NbS₂Se₂Ta [P3m1] ((2+2) SL) was studied in PBE+D3(BJ), where its volume equals 19.5 Å³/atom.

Within PBE, CHf₂N [P4/mmm] ((1+1) SL) is found to have a volume of 12.1 Å³/atom.